Computed values

compound & symmetry & method & remark & result \\
\hline
Fm-3m CaS(100) on Fm-3m Ba2MgWO6(100) & - & r²SCAN+rVV10 & - & work of separation 1.56 J/m²; shortest distance across 2.45 Å; interface dipole 0.0261 eV \\
Fm-3m Ag(111) on I-42d CuAlS2(110) & - & r²SCAN+rVV10 & this method failed a lab check: work of separation & work of separation 0.895 J/m² \\
amorphous SiO$_{2}$–Re interface & - & r²SCAN with HSE06 band edges & a learned potential made the glass; doubtful & hole barrier 5.01 eV \\
YNiAl & P-62m & DFT (r2SCAN) & - & energy of formation -0.59 eV/atom \\
Zr2TaNb2Al15 & I4/mmm & DFT (r2SCAN) & - & energy given off on taking up solid Al 0.00 eV per Al atom; mass that the first step takes up as Al 0.0 % \\
film of LiF(100) on CsPbCl$_{3}$(100) & - & r²SCAN+rVV10 & - & work of separation 0.303 J/m²; shortest distance across 2.83 Å; interface dipole -0.0903 eV \\
film of Co$_{2}$FeAl(100) on ZnAl$_{2}$O$_{4}$(100), lattice match 2 & - & r²SCAN+rVV10 & - & shortest distance across 1.89 Å; interface dipole -2.30 eV \\
HfTa5Ni6Al6 & Cm & DFT (r2SCAN) & - & states at Fermi level 0.65 per eV per atom \\